Calculated properties

## LiTlS2 in I-42d
r2SCAN+rVV10 results
B_0: 39 GPa

## ScTaIr₂Sb₂ in #122
r2SCAN meta-GGA results
B_0: 165 GPa

## PaIrSn in F-43m
r2SCAN meta-GGA results
B_0: 148 GPa

## aluminium monosulfide (AlS) in #58
r2SCAN meta-GGA results
B_0: 39 GPa

## K3InSb2 in Ibam
r2SCAN+rVV10 results
B_0: 14 GPa

## GaGe₂Si₄As in #25
r2SCAN meta-GGA results
B_0: 82 GPa

## YFe3IrAs12 in R-3
r2SCAN meta-GGA results
B_0: 133 GPa

## K₁₀Cd₄Si₄S₁₇ in #161
r2SCAN+rVV10 results
B_0: 24 GPa